DFT results

We ran PBEsol on neutral hydrogen at an interstitial site (H_{i}) in tetragonal RhNiAs (space group P4/nmm) (24 atoms per supercell) and found that its largest shift of a host atom is 0.053 Å. When neutral hydrogen at an interstitial site (H_{i}) in triclinic SnGeSi10 (space group P1) (24 atoms per supercell) is calculated with PBE, the largest shift of a host atom is 0.542 Å. We ran PBE on a neutral tellurium self-interstitial (Te_{i}) in tetragonal ZnTe (space group I-4m2) (biaxially strained by +1.2% in the (001) plane, cell of 32 atoms) and found that its largest shift of a host atom is 1.390 Å. We ran PBE on a neutral cadmium self-interstitial (Cd_{i}) in cubic ordered Mg0.75Cd0.25Te (space group P-43m) (32 atoms per supercell) and found that its largest shift of a host atom is 0.225 Å. We ran PBEsol on a neutral germanium self-interstitial (Ge_{i}) in phenacite-type Ge3N4 (42 atoms per supercell) and found that its largest shift of a host atom is 0.053 Å. When neutral fluorine at an interstitial site (F_{i}) in gamma-CuI (32 atoms per supercell) is calculated with PBEsol, the largest shift of a host atom is 0.267 Å. When a neutral hafnium self-interstitial (Hf_{i}) in tetragonal ordered Hf0.5Zr0.5O2 (space group P-4m2) (24 atoms per supercell) is calculated with PBE, the largest shift of a host atom is 0.227 Å. When a neutral oxygen self-interstitial (O_{i}) in hexagonal Zr3O (space group P6_322) (24 atoms per supercell) is calculated with PBE, the largest shift of a host atom is 0.027 Å. When a neutral oxygen self-interstitial (O_{i}) in rhombohedral ordered LiTa0.5Nb0.5O3 (space group R3) (40 atoms per supercell) is calculated with PBE, the largest shift of a host atom is 0.767 Å. We ran r2SCAN on a neutral O vacancy (site 9 of 10) in kyanite (Al2SiO5) (space group P-1) (32-atom cell) and found that its largest shift of a host atom is 0.210 Å. We ran PBEsol on a neutral oxygen self-interstitial (O_{i}) in monoclinic Ag2BiO3 (space group Pc) (24 atoms per supercell) and found that its largest shift of a host atom is 0.869 Å. When a neutral vacancy on the aluminum sublattice (VAl) in trigonal Co2Al (space group P-3m1) (36 atoms per supercell) is calculated with PBEsol, the largest shift of a host atom is 0.131 Å.